Simulation summary

With DFT-PBEsol, we obtain for rhombohedral Ta3FeCo7Sn [R3m] (under 6 GPa pressure) a DOS within ~0.4 eV of E_F of 1.240 states/eV per atom, a spin polarization P close to the Fermi level of -20.31 % and a maximum site-projected spin moment of 1.489 μ_B. With r2SCAN+D3(BJ), we obtain for hexagonal NbTe2 [P-6m2] (ε = -3% along [1-100], all other strain components zero) a DOS within ~0.4 eV of E_F of 0.735 states/eV per atom, an E_strained − E_unstrained of 7.684 meV atom⁻¹ and a uniaxial stress (+ tensile, − compressive) of -3.399 GPa. With DFT-PBEsol, we obtain for orthorhombic Hf2CN [Pmm2] a DOS within ~0.4 eV of E_F of 0.201 states/eV per atom. Calculations on rhombohedral V8Ga4BC3 [R3m] (+0.8% biaxial strain parallel to (0001)) with DFT-r2SCAN yield a DOS within ~0.4 eV of E_F of 0.530 states/eV per atom, an E_strained − E_unstrained of 1.642 meV atom⁻¹ and an avg. in-plane stress (+ = tension) of 2.685 GPa. With DFT-r2SCAN, we obtain for BaNi2Zn3 [Cmcm] (+3.38% shear strain between [001] and [010]) a DOS within ~0.4 eV of E_F of 0.548 states/eV per atom, an E_strained − E_unstrained of 2.914 meV atom⁻¹ and a shearing stress (τ) of 1.550 GPa. Calculations on tetragonal MnH2 [I4/mmm] (under 10 GPa pressure) with DFT (LDA) (remark: not the ground state) yield a DOS within ~0.4 eV of E_F of 0.804 states/eV per atom and a maximum site-projected spin moment of 0.000 μ_B. Calculations on orthorhombic Ta2NbW5 [Cmmm] with optB88-vdW yield a DOS within ~0.4 eV of E_F of 0.534 states/eV per atom. Calculations on monoclinic NiPtTe10 [C2/m] (-1% biaxial strain parallel to (001)) with DFT-PBEsol yield a DOS within ~0.4 eV of E_F of 0.429 states/eV per atom, an E_strained − E_unstrained of 1.450 meV atom⁻¹ and an avg. in-plane stress (+ = tension) of -0.904 GPa. Calculations on orthorhombic MgNiGaO4 [Imma] (-0.5% biaxial strain parallel to (100)) with DFT-r2SCAN yield a DOS within ~0.4 eV of E_F of 0.132 states/eV per atom, a spin polarization P close to the Fermi level of 99.49 %, a maximum site-projected spin moment of 0.905 μ_B, an E_strained − E_unstrained of 0.661 meV atom⁻¹ and an avg. in-plane stress (+ = tension) of -1.869 GPa. Calculations on TaW3S5Se3 [Cm] with rev-vdW-DF2 yield a DOS within ~0.4 eV of E_F of 0.287 states/eV per atom. With DFT-PBEsol, we obtain for orthorhombic ordered Sn0.5Ge0.5AlP2 [Fmm2] a DOS within ~0.4 eV of E_F of 0.170 states/eV per atom. With DFT-r2SCAN, we obtain for tetragonal Ti8GaC4 [I4/m] a DOS within ~0.4 eV of E_F of 0.558 states/eV per atom. Calculations on triclinic InC4Se2F2 [P-1] with rMS-RPBEl yield a DOS within ~0.4 eV of E_F of 0.088 states/eV per atom. With rev-vdW-DF2, we obtain for trigonal HfVTi3S10 [P3m1] (remark: doubtful: the average over energy may be far from the value at the Fermi level itself, and can even change the other way) a DOS within ~0.4 eV of E_F of 0.337 states/eV per atom. Calculations on NbSi5C6 [P-4m2] with GFN1-xTB (tight binding) yield a DOS within ~0.4 eV of E_F of 0.322 states/eV per atom, a Voigt–Reuss–Hill shear modulus of 94.59 GPa, a modulus of elasticity (Hill average) of 241.4 GPa, an elastic modulus C11 of 343.8 GPa, an elastic modulus C12 of 67.49 GPa and an elastic modulus C13 of 128.6 GPa. Calculations on HfB12 [Fm-3m] with WC+SOC yield a DOS within ~0.4 eV of E_F of 0.099 states/eV per atom. Calculations on trigonal W3ZrS7Te [P3m1] (under 2 GPa pressure) with rev-vdW-DF2 (remark: doubtful: the average over energy may be far from the value at the Fermi level itself, and can even change the other way) yield a DOS within ~0.4 eV of E_F of 0.164 states/eV per atom. Calculations on trigonal ordered LaAgZn0.5Cd0.5 [P-3m1] with DFT-PBEsol yield a DOS within ~0.4 eV of E_F of 0.735 states/eV per atom. With MS-PBEl, we obtain for orthorhombic Nb2Ni5Pd5 [Pmmm] a DOS within ~0.4 eV of E_F of 0.853 states/eV per atom. Calculations on tetragonal VAu [P4/mmm] with DFT-PBEsol yield a DOS within ~0.4 eV of E_F of 1.132 states/eV per atom and a maximum site-projected spin moment of 0.808 μ_B. With DFT-r2SCAN, we obtain for Magnéli phase Ti9O17 (+2% biaxial strain parallel to (010)) a DOS within ~0.4 eV of E_F of 0.542 states/eV per atom, an E_strained − E_unstrained of 9.297 meV atom⁻¹ and an avg. in-plane stress (+ = tension) of 6.786 GPa. Calculations on trigonal ordered Sn1.5Si0.5Pb [P3m1] with DFT (LDA) yield a DOS within ~0.4 eV of E_F of 0.197 states/eV per atom. Calculations on trigonal B2Sb4N3P3 [P3m1] with DFT-HSE06 yield a DOS within ~0.4 eV of E_F of 0.229 states/eV per atom. With LAK, we obtain for monoclinic Ti3NbAl8 [Cm] a DOS within ~0.4 eV of E_F of 0.386 states/eV per atom. With DFT-HSE06, we obtain for UAs2 [Pnma] (+3.6% biaxial strain in the (100) plane) a DOS within ~0.4 eV of E_F of 0.144 states/eV per atom, a spin polarization P close to the Fermi level of 42.77 % and a maximum site-projected spin moment of 1.911 μ_B. Experimentally, unstrained UAs2 (P4/nmm) has an ordered moment of 1.61 μB (for U, neutron diffraction). With r2SCAN+SOC, we obtain for Nb3WFe2 [P4/mmm] (spins alternating (100) planes) a DOS within ~0.4 eV of E_F of 0.901 states/eV per atom, a maximum site-projected spin moment of 1.844 μ_B, a highest atom-resolved orbital moment m_L in absolute value of 0.044 μ_B and an E − E_FM (reference started ferromagnetic) of 69.62 meV per Fe atom. Calculations on La3Ni2N6 [I4/mmm] with MS-B86bl (remark: doubtful: the average over energy may be far from the value at the Fermi level itself, and can even change the other way) yield a DOS within ~0.4 eV of E_F of 0.508 states/eV per atom. With r2SCAN+SOC, we obtain for Ta3Au3Zn3Al2Ga [P-1] a DOS within ~0.4 eV of E_F of 0.381 states/eV per atom. With vdW-DF-cx, we obtain for trigonal ordered Sn1.5Si2.5GeC3 [P3m1] (+1.6% biaxial strain parallel to (0001)) a DOS within ~0.4 eV of E_F of 0.119 states/eV per atom. With DFT-r2SCAN, we obtain for YZrTiNi9 [R3m] (+2% biaxial strain in the (0001) plane, other dimensions held) a DOS within ~0.4 eV of E_F of 1.077 states/eV per atom, an E_strained − E_unstrained of 13.16 meV atom⁻¹ and an avg. in-plane stress (+ = tension) of 7.612 GPa. With DFT-r2SCAN, we obtain for hexagonal Sc3Hf3MnTeSe [P-6] (ferromagnetic configuration) a DOS within ~0.4 eV of E_F of 0.730 states/eV per atom, a spin polarization P close to the Fermi level of -4.05 % and a maximum site-projected spin moment of 1.981 μ_B. Calculations on rhombohedral W4SO7 [R3] with DFT-r2SCAN yield a DOS within ~0.4 eV of E_F of 0.454 states/eV per atom.